| formula | symmetry | method | remark | result |
|---|---|---|---|---|
| Au4Cu | I4/mmm | vdW-DF3-opt1 | doubtful: the k-mesh, or the interpolation on it, may be too coarse | electronic density of states near the Fermi level (within about 0.4 eV) 0.264 states/eV per atom |
| NbPd6Zn | P4/mmm | r2SCAN | - | unit-cell edge length a 3.927 Å; c-axis length 7.733 Å |